compound  space group  case  theory  remark  result
Rh2CuGe  Fm-3m  -  r²SCAN  -  DOS within ~0.2 eV of EF 0.369 states/eV per atom; mean magnitude of the group velocity on the Fermi surface 5.489 10⁵ m/s; arithmetic mean of the Voigt and Reuss shear moduli 78.49 GPa; aggregate Young's modulus Y (VRH) 211.1 GPa; single-crystal elastic constant C11 306.7 GPa; single-crystal elastic constant C12 186.5 GPa
TiNbGa2As2  P4mm  -  PBEsol  -  DOS within ~0.2 eV of EF 0.485 states/eV per atom; arithmetic mean of the Voigt and Reuss shear moduli 66.00 GPa; aggregate Young's modulus Y (VRH) 169.4 GPa; single-crystal elastic constant C11 214.7 GPa; single-crystal elastic constant C12 113.2 GPa; single-crystal elastic constant C13 74.04 GPa
ordered Hf0.5Zr0.5SeTe  P-3m1  -  HSE06  -  DOS within ~0.2 eV of EF 0.156 states/eV per atom
Ag2InSnSb2  R3m  -2.25% uniaxial strain along [0001], other dimensions held  AM05  -  DOS within ~0.2 eV of EF 0.383 states/eV per atom
Ba2ScO3  Immm  +1.5% uniaxial strain along [001], other dimensions held  r2SCAN+SOC  -  DOS within ~0.2 eV of EF 0.122 states/eV per atom; total energy per atom referenced to zero strain 2.033 meV/atom; σ_uniaxial (tensile > 0) 2.268 GPa
SrZrPd2  P4/mmm  -  HSE06  -  DOS within ~0.2 eV of EF 0.517 states/eV per atom; mean magnitude of the group velocity on the Fermi surface 4.773 10⁵ m/s
Ti2Zn2Sn  Cmmm  on the lattice of Sc2Zn2Sn  HSE06  -  DOS within ~0.2 eV of EF 0.577 states/eV per atom
Y3Au2In  P4/mmm  -  WC  -  DOS within ~0.2 eV of EF 0.665 states/eV per atom; arithmetic mean of the Voigt and Reuss shear moduli 33.21 GPa; aggregate Young's modulus Y (VRH) 88.40 GPa; single-crystal elastic constant C11 120.2 GPa; single-crystal elastic constant C12 69.36 GPa; single-crystal elastic constant C13 74.47 GPa
Ir2AuZn3  P4/mmm  -  optB88-vdW  -  DOS within ~0.2 eV of EF 0.269 states/eV per atom
LaRuBN  P4/nmm  -  LDA  -  DOS within ~0.2 eV of EF 0.419 states/eV per atom
ZrSnSe2Te2  P3m1  on the lattice of ZrTiSe2Te2  r2SCAN+rVV10  -  DOS within ~0.2 eV of EF 0.238 states/eV per atom
V2In3  C2/m  -  TASK  -  DOS within ~0.2 eV of EF 0.484 states/eV per atom
TaZrMo2P4  Pmm2  -  HSE06  -  DOS within ~0.2 eV of EF 0.259 states/eV per atom; arithmetic mean of the Voigt and Reuss shear moduli 132.4 GPa; aggregate Young's modulus Y (VRH) 326.7 GPa; Voigt-Reuss-Hill Poisson ratio ν_VRH 0.234; aggregate compressional wave velocity VP 6.946 km/s; polycrystalline transverse sound velocity 4.093 km/s
BaAs2InS4  I222  on the lattice of BaAu2InS4  HISS  -  DOS within ~0.2 eV of EF 0.210 states/eV per atom
ZrNb5  C2/m  -  PBEsol  -  DOS within ~0.2 eV of EF 1.488 states/eV per atom
In2AlAs3  Cm  -  r²SCAN  doubtful  DOS within ~0.2 eV of EF 0.358 states/eV per atom
PbSi4C  Imm2  -3.6% uniaxial strain along [010], other dimensions held  PBEsol  -  DOS within ~0.2 eV of EF 0.277 states/eV per atom; σ_uniaxial (tensile > 0) -6.436 GPa
Y2CuAl  Fm-3m  -  PBEsol  -  DOS within ~0.2 eV of EF 0.911 states/eV per atom; mean magnitude of the group velocity on the Fermi surface 2.450 10⁵ m/s; arithmetic mean of the Voigt and Reuss shear moduli 32.24 GPa; aggregate Young's modulus Y (VRH) 83.81 GPa; single-crystal elastic constant C11 96.63 GPa; single-crystal elastic constant C12 56.38 GPa
Ba2Al6BiSb  Amm2  -  r²SCAN  -  DOS within ~0.2 eV of EF 0.330 states/eV per atom
CoW  Pm-3m  on the lattice of CoFe  PBEsol  -  DOS within ~0.2 eV of EF 1.423 states/eV per atom; largest local magnetic moment (spin contribution) 0.000 μB
ordered In0.5Al0.5As0.5Sb0.5  Pmmn  -  HSE06  -  DOS within ~0.2 eV of EF 0.304 states/eV per atom
TaWSe3Te  P3m1  -  HSE06  -  DOS within ~0.2 eV of EF 0.389 states/eV per atom
ordered YScSe1.5S0.5  Pm  -  HSE06  -  DOS within ~0.2 eV of EF 0.117 states/eV per atom
ScAuZn2  I4/mmm  on the lattice of ScIrZn2  r2SCAN+SOC  -  DOS within ~0.2 eV of EF 0.396 states/eV per atom; mean magnitude of the group velocity on the Fermi surface 4.968 10⁵ m/s